Computed values

Task: estimate the CCSD(T)//ωB97X-D3(BJ) result for the gas-phase ion-pair formation e⁻ + 4-MeOC6H4NH2 → C7H8NO⁺ (SMILES COc1ccc([NH])cc1) + H⁻ + e⁻ (parent molecule: 4-methoxyaniline) (remark: not checked against measurements).
Answer: thermochemical threshold at 0 K 10.00 eV

Q: What does CCSD(T)//ωB97X-D3(BJ) give for the electron-attachment-induced cleavage of vapor-phase WF4Cl2 into neutral WF4Cl and the atomic chlorine anion (remark: not checked against measurements; some of this molecule's thresholds have a large triples correction)?
A: The thermochemical threshold at 0 K is -0.66 eV.